We ran r2SCAN meta-GGA on CeNa₃F₇ (Cm) and found that its energy separation between the two lowest conduction bands is 0.09 eV, its hole effective mass is 10 m_e, its hole density-of-states effective mass is 19 m_e, its effective density of states for holes at T = 300 K is 2.1e+21 cm⁻³ and its energy offset between the first and second valence bands is 0.00 eV.